formula  system  theory  shortest bond from adsorbate Cl to surface Ti [Å]  shortest bond from adsorbate W to surface O [Å]  largest change in W-Cl bond length on adsorption [Å]
clean anatase TiO2(101) with adsorbed WCl5  coverage 0.86 per nm², intact  r2SCAN+rVV10  2.54  1.83  0.286